{"compound": "Pd8Bi4S", "space_group": "Pmm2", "method": "r2SCAN", "absorption cross section per particle volume (C_abs/V) for a small sphere immersed in water, 400 to 700 nm [μm²/μm³]": 16, "absorption cross section per particle volume (C_abs/V) for a small sphere immersed in water, 700 to 1350 nm [μm²/μm³]": 4.4}
{"compound": "ordered Mg₄.₅Zn₀.₅Ga", "space_group": "#123", "method": "r2SCAN", "absorption cross section per particle volume (C_abs/V) for a small sphere immersed in water, 400 to 700 nm [μm²/μm³]": 7.6, "absorption cross section per particle volume (C_abs/V) for a small sphere immersed in water, 700 to 1350 nm [μm²/μm³]": 1.7}
{"compound": "MgSrBa₂", "space_group": "#99", "method": "r2SCAN", "absorption cross section per particle volume (C_abs/V) for a small sphere immersed in water, 400 to 700 nm [μm²/μm³]": 45, "absorption cross section per particle volume (C_abs/V) for a small sphere immersed in water, 700 to 1350 nm [μm²/μm³]": 8.3}
{"compound": "InRh₃Mg₂", "space_group": "#65", "method": "r2SCAN", "absorption cross section per particle volume (C_abs/V) for a small sphere immersed in water, 400 to 700 nm [μm²/μm³]": 22, "absorption cross section per particle volume (C_abs/V) for a small sphere immersed in water, 700 to 1350 nm [μm²/μm³]": 7.2}
{"compound": "Y₄PTeSe₂", "space_group": "#10", "method": "r²SCAN+rVV10", "absorption cross section per particle volume (C_abs/V) for a small sphere immersed in water, 400 to 700 nm [μm²/μm³]": 24, "absorption cross section per particle volume (C_abs/V) for a small sphere immersed in water, 700 to 1350 nm [μm²/μm³]": 12}
{"compound": "AgPdY₂", "space_group": "#225", "method": "r2SCAN", "absorption cross section per particle volume (C_abs/V) for a small sphere immersed in water, 400 to 700 nm [μm²/μm³]": 33, "absorption cross section per particle volume (C_abs/V) for a small sphere immersed in water, 700 to 1350 nm [μm²/μm³]": 9.0}
{"compound": "Sn₆Ni₄La", "space_group": "#42", "method": "r2SCAN", "absorption cross section per particle volume (C_abs/V) for a small sphere immersed in water, 400 to 700 nm [μm²/μm³]": 13, "absorption cross section per particle volume (C_abs/V) for a small sphere immersed in water, 700 to 1350 nm [μm²/μm³]": 5.4}
{"compound": "Pt₃RuTh₂Si₄", "space_group": "#115", "method": "r2SCAN", "absorption cross section per particle volume (C_abs/V) for a small sphere immersed in water, 400 to 700 nm [μm²/μm³]": 12, "absorption cross section per particle volume (C_abs/V) for a small sphere immersed in water, 700 to 1350 nm [μm²/μm³]": 4.8}
{"compound": "Ga₃NiBa", "space_group": "#63", "method": "r2SCAN", "absorption cross section per particle volume (C_abs/V) for a small sphere immersed in water, 400 to 700 nm [μm²/μm³]": 21, "absorption cross section per particle volume (C_abs/V) for a small sphere immersed in water, 700 to 1350 nm [μm²/μm³]": 4.7}
{"compound": "MnCuSr₂O₃S", "space_group": "#129", "method": "r2SCAN", "absorption cross section per particle volume (C_abs/V) for a small sphere immersed in water, 400 to 700 nm [μm²/μm³]": 3.2, "absorption cross section per particle volume (C_abs/V) for a small sphere immersed in water, 700 to 1350 nm [μm²/μm³]": 4.2}
{"compound": "Sr2Pd4PtSb3", "space_group": "P-4m2", "method": "r2SCAN", "absorption cross section per particle volume (C_abs/V) for a small sphere immersed in water, 400 to 700 nm [μm²/μm³]": 31, "absorption cross section per particle volume (C_abs/V) for a small sphere immersed in water, 700 to 1350 nm [μm²/μm³]": 7.9}
{"compound": "AgVTi₂", "space_group": "#123", "method": "r2SCAN", "absorption cross section per particle volume (C_abs/V) for a small sphere immersed in water, 400 to 700 nm [μm²/μm³]": 12, "absorption cross section per particle volume (C_abs/V) for a small sphere immersed in water, 700 to 1350 nm [μm²/μm³]": 4.9}
{"compound": "PrAlSi2", "space_group": "P-3m1", "method": "r2SCAN", "absorption cross section per particle volume (C_abs/V) for a small sphere immersed in water, 400 to 700 nm [μm²/μm³]": 13, "absorption cross section per particle volume (C_abs/V) for a small sphere immersed in water, 700 to 1350 nm [μm²/μm³]": 5.9}
{"compound": "BiAu₆CuBa₂", "space_group": "#12", "method": "r2SCAN", "absorption cross section per particle volume (C_abs/V) for a small sphere immersed in water, 400 to 700 nm [μm²/μm³]": 23, "absorption cross section per particle volume (C_abs/V) for a small sphere immersed in water, 700 to 1350 nm [μm²/μm³]": 4.6}
{"compound": "ZnNi₃Zr₂", "space_group": "#194", "method": "r2SCAN", "absorption cross section per particle volume (C_abs/V) for a small sphere immersed in water, 400 to 700 nm [μm²/μm³]": 14, "absorption cross section per particle volume (C_abs/V) for a small sphere immersed in water, 700 to 1350 nm [μm²/μm³]": 3.6}
{"compound": "NbZrP", "space_group": "#62", "method": "r2SCAN", "absorption cross section per particle volume (C_abs/V) for a small sphere immersed in water, 400 to 700 nm [μm²/μm³]": 13, "absorption cross section per particle volume (C_abs/V) for a small sphere immersed in water, 700 to 1350 nm [μm²/μm³]": 4.6}
{"compound": "Sn₂InNa₆", "space_group": "#166", "method": "r2SCAN", "absorption cross section per particle volume (C_abs/V) for a small sphere immersed in water, 400 to 700 nm [μm²/μm³]": 11, "absorption cross section per particle volume (C_abs/V) for a small sphere immersed in water, 700 to 1350 nm [μm²/μm³]": 5.4}
{"compound": "Ca2Pd2Ag", "space_group": "C2/c", "method": "r2SCAN", "absorption cross section per particle volume (C_abs/V) for a small sphere immersed in water, 400 to 700 nm [μm²/μm³]": 27, "absorption cross section per particle volume (C_abs/V) for a small sphere immersed in water, 700 to 1350 nm [μm²/μm³]": 7.3}
{"compound": "PtMg₁₁Y", "space_group": "#12", "method": "r2SCAN", "absorption cross section per particle volume (C_abs/V) for a small sphere immersed in water, 400 to 700 nm [μm²/μm³]": 14, "absorption cross section per particle volume (C_abs/V) for a small sphere immersed in water, 700 to 1350 nm [μm²/μm³]": 3.6}
{"compound": "MgGaAlGe", "space_group": "R3m", "method": "r2SCAN", "absorption cross section per particle volume (C_abs/V) for a small sphere immersed in water, 400 to 700 nm [μm²/μm³]": 9.8, "absorption cross section per particle volume (C_abs/V) for a small sphere immersed in water, 700 to 1350 nm [μm²/μm³]": 6.0}
{"compound": "Ta₆ZrC₃S₆", "space_group": "#12", "method": "r2SCAN", "absorption cross section per particle volume (C_abs/V) for a small sphere immersed in water, 400 to 700 nm [μm²/μm³]": 19, "absorption cross section per particle volume (C_abs/V) for a small sphere immersed in water, 700 to 1350 nm [μm²/μm³]": 8.0}
{"compound": "Ru5ZnAl6", "space_group": "Immm", "method": "r2SCAN", "absorption cross section per particle volume (C_abs/V) for a small sphere immersed in water, 400 to 700 nm [μm²/μm³]": 17, "absorption cross section per particle volume (C_abs/V) for a small sphere immersed in water, 700 to 1350 nm [μm²/μm³]": 6.6}
{"compound": "La₈P₃OSe₄", "space_group": "#166", "method": "r²SCAN+rVV10", "absorption cross section per particle volume (C_abs/V) for a small sphere immersed in water, 400 to 700 nm [μm²/μm³]": 9.8, "absorption cross section per particle volume (C_abs/V) for a small sphere immersed in water, 700 to 1350 nm [μm²/μm³]": 26}
{"compound": "CuNi₃", "space_group": "#123", "method": "r2SCAN", "absorption cross section per particle volume (C_abs/V) for a small sphere immersed in water, 400 to 700 nm [μm²/μm³]": 15, "absorption cross section per particle volume (C_abs/V) for a small sphere immersed in water, 700 to 1350 nm [μm²/μm³]": 3.2}